{"compound": "BiCr4Se8", "space_group": "R-3m, No. 166", "system": "neutral point defect V_Cr (site 1 of 2), supercell of 26 atoms", "method": "HSE06 hybrid DFT", "net spin moment of the cell [μB]": 16.9, "largest spin moment on one atom [μB]": 3.137}
{"compound": "Mo4ReS9Te", "space_group": "Cm, No. 8", "system": "free-standing 2D crystal, 1L", "method": "r2SCAN+D3(BJ)", "computed band gap [eV]": 0.00}
{"compound": "Mo2NiRu3 (11-20) surface", "space_group": "P-6m2, No. 187", "system": "slab thickness = 6.8 Å", "method": "r2SCAN meta-GGA", "remark": "doubtful", "work function [eV]": 4.15}
{"compound": "Ge4SeSn3Te6", "space_group": "Cm, No. 8", "system": "neutral point defect Se_Te (site 6 of 6), 42-site supercell, all Δμ = 0 relative to the elemental phases", "method": "HSE06 hybrid DFT", "remark": "doubtful: it includes the strain energy of another functional's geometry", "defect formation energy [eV]": -0.24}
{"compound": "In3Ir2Mg3Pt", "space_group": "P-62m, No. 189", "method": "HSE06 hybrid DFT", "remark": "doubtful: it includes the strain energy of another functional's geometry", "energy of formation [eV per atom]": -0.46}
{"compound": "AsCa2MgP", "space_group": "Cmc21, No. 36", "method": "DFT (PBEsol)", "hole mass (harmonic mean over directions) [m_e]": 1.584, "shear modulus (Hill average) [GPa]": 31.95, "Young's modulus (Hill average) [GPa]": 78.96, "Poisson's ratio (Hill average)": 0.236, "longitudinal speed of sound in a polycrystal [km/s]": 5.621}
{"compound": "InSnY", "space_group": "P3m1, No. 156", "method": "r2SCAN meta-GGA", "lattice constant a [Å]": 4.559, "lattice constant c [Å]": 4.575, "density [g/cm³]": 6.501, "mean distance to the nearest neighbour [Å]": 2.952, "shortest distance between two atoms [Å]": 2.866}
{"compound": "AlCu2 (001) surface", "space_group": "I41/amd, No. 141", "system": "slab thickness = 5.6 Å", "method": "HSE06 hybrid DFT", "remark": "doubtful: it includes the strain energy of another functional's geometry", "surface energy [J/m²]": 1.51}
{"compound": "Nb6PtAg", "space_group": "Pm-3", "system": "Au substituting for Pt, 1 in 4", "method": "HSE06 hybrid DFT", "remark": "doubtful: it includes the strain energy of another functional's geometry", "substitution energy [eV]": 1.66}
{"compound": "Al6N5P", "space_group": "R3", "method": "PBEsol+D3", "remark": "doubtful: it includes the strain energy of another functional's geometry", "energy of formation [eV per atom]": -1.34}
{"compound": "Ba2BiCa2SSb (100) surface", "space_group": "I4mm, No. 107", "system": "slab thickness = 5.2 Å", "method": "HSEsol", "computed smallest direct gap [eV]": 1.686}
{"compound": "Sc4Al3N7", "space_group": "Cm", "method": "r2SCAN meta-GGA", "lattice constant a [Å]": 10.13, "lattice constant b [Å]": 3.056, "lattice constant c [Å]": 9.202}